Simulation summary

## TaSe2, 2D sheet, two monolayers in the same orientation, selenium above selenium
vdW-DF3-opt2 results
electron work function: 4.99 eV

## SnAsSe3, 2D sheet, bilayer, 180° twist, Se on top of Se
HSE06+D3(BJ) results
electron work function: 5.18 eV

## TaNbCSe2, sheet, two layers, parallel, Se over Se
r2SCAN+D3(BJ) results
remark: doubtful
electron work function: 5.14 eV

## MnSeTe, 2D sheet, two monolayers in the same orientation, selenium above selenium
HSE06 hybrid DFT results
remark: doubtful
electron work function: 4.86 eV

## Ti2PSe2, sheet, two layers, parallel, Se over Se
rVV10 results
electron work function: 5.46 eV

## CoSe, 2D sheet, two monolayers in the same orientation, selenium above selenium
r2SCAN meta-GGA results
electron work function: 4.51 eV

## TaS2, sheet, two layers, parallel, S over S
rev-vdW-DF2 results
electron work function: 6.15 eV

## Co2AsTe2, sheet, two layers, parallel, Te over Te
OFR2 results
electron work function: 4.59 eV

## FeCl2, 2D sheet, bilayer, 180° twist, Cl on top of Cl
rev-vdW-DF2 results
electron work function: 5.69 eV

## SnGeTe2, 2D sheet, untwisted bilayer, Sn over deeper-lying Te
mTASK results
remark: doubtful
electron work function: 4.68 eV

## ErHCl, sheet
MS1 results
remark: doubtful
electron work function: 3.99 eV

## NiTe, sheet
rVV10 results
remark: doubtful
electron work function: 4.73 eV

## PbSnSe2, sheet, two layers, turned 180°, Pb over Se
r2SCAN+rVV10 results
remark: doubtful
electron work function: 5.40 eV

## BiHfTe, 2D sheet, bilayer, 180° twist, Te on top of Bi
N12-SX results
remark: doubtful
electron work function: 4.45 eV

## NbSeTe, 2D sheet, bilayer, 180° twist, Se on top of Nb
DFT-LDA results
remark: doubtful
electron work function: 5.34 eV

## SnNi2Te2, 2D sheet, bilayer, 180° twist, Te on top of Te
rev-vdW-DF2 results
electron work function: 5.06 eV

## Ni3GeTe2, 2D sheet, bilayer, 180° twist, Te on top of Ge
HSE06+D3(BJ) results
electron work function: 4.49 eV

## Ga2Mn2Se5, 2D sheet, two monolayers in the same orientation, selenium above selenium
r2SCAN+rVV10 results
electron work function: 4.06 eV

## SnZnS2, sheet, two layers, parallel, S over S
HSE06 hybrid DFT results
remark: doubtful
electron work function: 3.15 eV

## Mn2SSe2, 2D sheet, bilayer, 180° twist, Se on top of Se
HSE12s results
electron work function: 6.08 eV

## GaNi3Te2, 2D sheet
r2SCAN+D3(BJ) results
electron work function: 4.35 eV

## InSb2Se, 2D sheet, two monolayers in the same orientation, antimony above indium
rVV10 results
remark: doubtful
electron work function: 5.41 eV